Formula  Symmetry  System  Functional  Remark  Result
MoSi2  I4/mmm  Re migration by the vacancy mechanism, on Mo's site, paired with a vacancy of Mo  r²SCAN  not checked against measurements; a structure wasn't relaxed in its final electronic state; an upper bound; activation energies built on it missed their lab check  migration energy in the (001) plane 6.52 eV; upper bound on the barrier to 3D long-range migration, E_m 9.16 eV; E_saddle,max (solute hops) − E_min (solute–vacancy pair) 6.52 eV
migration of interstitial F along the Σ3 (111) symmetric tilt grain boundary about [11̄0] in CsCl-structured IrAl  -  -  PBEsol  not checked against measurements; some host atoms leave their sites in the lowest form  activation energy for migration along [11̄0] 1.01 eV; activation energy for migration along [112̄] 1.01 eV; lowest-direction migration energy relative to bulk 0.62 eV; migration barrier in the easiest direction minus the bulk's, plus the segregation energy -2.85 eV
ditantalum carbide  #164  vacancy-assisted hafnium migration, on the Ta sublattice, in a pair with one Ta vacancy  r²SCAN  not checked against measurements; activation energies built on it missed their lab check  migration energy in the (001) plane 3.45 eV; upper bound on the barrier to 3D long-range migration, E_m 6.14 eV; E_saddle,max (solute hops) − E_min (solute–vacancy pair) 2.20 eV
MoN  Pnma  Ga migration by the interstitial mechanism, axes b < c < a  optB86b-vdW on r²SCAN geometries  not checked against measurements; the perfect host can distort, which makes this less sure  E_m along [010] 2.19 eV; migration energy in the (100) plane 2.22 eV; migration energy for three-dimensional diffusion 3.43 eV; dissolution energy of Ga at the rate-limiting saddle point (reference: bulk gallium) 9.42 eV; relative energy of the true interstitial configuration, referenced to the most stable configuration with the atom on a host site 1.31 eV; interstitial migration energy E_m along a path that never takes a substitutional site 2.11 eV
Ta₂AlC  #194  Naᵢ migration  optB86b-vdW on r²SCAN geometries  not checked against measurements  migration energy in the (001) plane 0.19 eV; upper bound on the barrier to 3D long-range migration, E_m 8.28 eV; dissolution energy of Na at the rate-limiting saddle point (reference: bulk sodium) 4.82 eV
ScAl  #221  vacancy-assisted ruthenium migration, on the Al sublattice, in a pair with one Al vacancy  RPBE on r²SCAN geometries  not checked against measurements; the whole cell distorts, so it may depend on the cell's size; an upper bound; activation energies built on it missed their lab check  migration energy for three-dimensional diffusion 2.54 eV; E_saddle,max (solute hops) − E_min (solute–vacancy pair) 2.37 eV
cubic aluminium arsenide  -  nitrogen–vacancy pair moving on the arsenic sublattice, path: the lowest for long-range travel, charge -1  PBEsol  not checked against measurements  migration energy ΔE_m 1.88 eV; pressure derivative of the migration barrier, dE_m/dP -0.6 Å^3; strain derivative of the migration barrier for biaxial strain in the (001) plane (tensile positive), minimum over orientations -184 meV/%; biaxial strain sensitivity of the activation energy for migration, (001) plane, tension positive, signed maximum over orientations 208 meV/%; lower limit over orientations of the slope of hopping barrier versus tensile strain, uniaxial loading along [110] -126 meV/%; (∂E_m/∂ε)_max over orientations, uniaxial stress along [110], tension positive 115 meV/%
CuAu-type InGaAs₂  -  Pdᵢ migration, an ordered alloy, path: the lowest for long-range travel within one plane, charge 0  r²SCAN  not checked against measurements  migration energy ΔE_m 0.20 eV
tantalum mononitride  #189  Irᵢ migration  optB86b-vdW on r²SCAN geometries  not checked against measurements  E_m along [001] 2.87 eV; upper bound on the barrier to 3D long-range migration, E_m 3.73 eV
pentatitanium trisilicide  #193  vacancy-assisted osmium migration, on the Ti sublattice, in a pair with one Ti vacancy  r²SCAN  not checked against measurements; activation energies built on it missed their lab check  E_m along [001] 3.35 eV; upper bound on the barrier to 3D long-range migration, E_m 3.87 eV; E_saddle,max (solute hops) − E_min (solute–vacancy pair) 3.35 eV
tantalum monocarbide  #225  vacancy-assisted antimony migration, on the Ta sublattice, in a pair with one Ta vacancy  r²SCAN  not checked against measurements; activation energies built on it missed their lab check  migration energy for three-dimensional diffusion 5.16 eV; E_saddle,max (solute hops) − E_min (solute–vacancy pair) 2.57 eV
dipalladium silicide  #189  vacancy-assisted zirconium migration, on the Pd sublattice, in a pair with one Pd vacancy  PBEsol on r²SCAN geometries  not checked against measurements; activation energies built on it missed their lab check  migration energy in the (001) plane 1.55 eV; upper bound on the barrier to 3D long-range migration, E_m 2.18 eV; E_saddle,max (solute hops) − E_min (solute–vacancy pair) 1.55 eV
Mo  Im-3m  Sc migration by the vacancy mechanism, on Mo's site, paired with a vacancy of Mo  RPBE on r²SCAN geometries  not checked against measurements  migration energy for three-dimensional diffusion 1.26 eV; E_saddle,max (solute hops) − E_min (solute–vacancy pair) 0.65 eV; E_b(solute–vacancy), with E_b > 0 for attraction 0.11 eV
diffusion of the interstitial C along the coincidence interface of Al3Sc(111) with Ta-terminated WC-type TaN(0001)  -  matched at 1:4 surface cells, rotated by 0°, TaN strained by -1.6% and -1.6%  r²SCAN  this method missed its lab check; an idealized interface  activation energy for migration along [101̄] 1.90 eV; activation energy for migration along [1̄21̄] 1.90 eV; lowest-direction migration energy relative to bulk -0.08 eV; migration barrier in the easiest direction minus the bulk's, plus the segregation energy -0.71 eV
Ni2Si  Pnma  Sb migration by the interstitial mechanism, axes b < a < c  RPBE on r²SCAN geometries  not checked against measurements; the whole cell distorts, so it may depend on the cell's size  E_m along [010] 1.71 eV; migration energy for three-dimensional diffusion 1.86 eV; dissolution energy of Sb at the rate-limiting saddle point (reference: bulk antimony) 6.86 eV
rhombohedral lanthanum aluminum oxide  #167  Znᵢ migration, path: the lowest for long-range travel, charge +2  HSE06  not checked against measurements  migration energy ΔE_m 1.03 eV
titanium monocarbide  #225  vacancy-assisted osmium migration, on the Ti sublattice, in a pair with one Ti vacancy  PBEsol on r²SCAN geometries  not checked against measurements; a lower path may be missing; activation energies built on it missed their lab check  migration energy for three-dimensional diffusion 6.45 eV; E_saddle,max (solute hops) − E_min (solute–vacancy pair) 6.45 eV
ZrC  Fm-3m  Cd migration by the vacancy mechanism, on Zr's site, paired with a vacancy of Zr  PBEsol on r²SCAN geometries  not checked against measurements; an upper bound; a lower path may be missing; activation energies built on it missed their lab check  migration energy for three-dimensional diffusion 5.64 eV; E_saddle,max (solute hops) − E_min (solute–vacancy pair) 4.19 eV
diffusion of the pair of substitutional Zr and a vacancy on Al sites in bulk L12 Al3Sc  -  -  r²SCAN  not checked against measurements  activation barrier for migration 1.16 eV
hafnium monocarbide  #225  vacancy-assisted ruthenium migration, on the C sublattice, in a pair with one C vacancy  optB86b-vdW on r²SCAN geometries  not checked against measurements; activation energies built on it missed their lab check  migration energy for three-dimensional diffusion 2.70 eV; E_saddle,max (solute hops) − E_min (solute–vacancy pair) 0.47 eV
Ta4N5  I4/m  Ge migration by the interstitial mechanism  optB86b-vdW on r²SCAN geometries  not checked against measurements; a lower path may be missing  E_m along [001] 3.64 eV; upper bound on the barrier to 3D long-range migration, E_m 4.72 eV; dissolution energy of Ge at the rate-limiting saddle point (reference: bulk germanium) 8.16 eV
molybdenum monocarbide  #187  vacancy-assisted zirconium migration, on the Mo sublattice, in a pair with one Mo vacancy  optB86b-vdW on r²SCAN geometries  not checked against measurements; activation energies built on it missed their lab check  migration energy in the (001) plane 3.08 eV; upper bound on the barrier to 3D long-range migration, E_m 3.08 eV; E_saddle,max (solute hops) − E_min (solute–vacancy pair) 1.57 eV
zinc-blende boron monoarsenide  -  Taᵢ migration, path: the lowest for long-range travel, charge 0  PBEsol  not checked against measurements  migration energy ΔE_m 3.15 eV
copper  #225  vacancy-assisted yttrium migration, on the Cu sublattice, in a pair with one Cu vacancy  r²SCAN  not checked against measurements  migration energy for three-dimensional diffusion 0.88 eV; E_b(solute–vacancy), with E_b > 0 for attraction 0.75 eV
boron nitride  #216  carbon–vacancy pair moving on the nitrogen sublattice, path: the lowest for long-range travel, charge 0  PBEsol  not checked against measurements  migration energy ΔE_m 7.07 eV; pressure derivative of the migration barrier, dE_m/dP 3.8 Å^3; strain derivative of the migration barrier for biaxial strain in the (001) plane (tensile positive), minimum over orientations -318 meV/%; biaxial strain sensitivity of the activation energy for migration, (001) plane, tension positive, signed maximum over orientations 185 meV/%; lower limit over orientations of the slope of hopping barrier versus tensile strain, uniaxial loading along [110] -212 meV/%; (∂E_m/∂ε)_max over orientations, uniaxial stress along [110], tension positive 165 meV/%
RuTi  Pm-3m  Au migration by the vacancy mechanism, on Ru's site, paired with a vacancy of Ru  PBEsol on r²SCAN geometries  not checked against measurements; an upper bound; activation energies built on it missed their lab check  migration energy for three-dimensional diffusion 4.02 eV; E_saddle,max (solute hops) − E_min (solute–vacancy pair) 3.93 eV
diffusion of the pair of substitutional P and a vacancy on Ni sites along the (011) twin boundary in MnP-type NiSi  -  -  r²SCAN  not checked against measurements; a path might leave an antisite behind  activation energy for migration along [100] 2.27 eV; activation energy for migration along [011̄] 2.11 eV
Ru₂Al₃  #139  vacancy-assisted osmium migration, on the Al sublattice, in a pair with one Al vacancy  optB86b-vdW on r²SCAN geometries  not checked against measurements; an upper bound; activation energies built on it missed their lab check  migration energy in the (001) plane 1.01 eV; upper bound on the barrier to 3D long-range migration, E_m 2.74 eV; E_saddle,max (solute hops) − E_min (solute–vacancy pair) 0.66 eV
diffusion of the pair of substitutional Cu and a vacancy on Ni sites along the Σ9 (221)[1-10] symmetric tilt grain boundary in CsCl-type NiAl  -  -  PBEsol  not checked against measurements; a lower path may exist  activation energy for migration along [11̄0] 2.10 eV
diffusion of the pair of substitutional Ta and a vacancy on Ti sites along the (011) twin boundary in C54 TiSi2  -  a shortest, c longest  r²SCAN  not checked against measurements  activation energy for migration along [011̄] 4.23 eV
V2N  P-31m  Ag migration by the interstitial mechanism  HSE06 on r²SCAN geometries  not checked against measurements; a hybrid on so coarse a k-mesh is unreliable in a metal  migration energy in the (001) plane 2.13 eV
VN  P-6m2  In migration by the interstitial mechanism  r²SCAN  not checked against measurements  migration energy in the (001) plane 1.98 eV; migration energy for three-dimensional diffusion 2.87 eV; dissolution energy of In at the rate-limiting saddle point (reference: bulk indium) 17.64 eV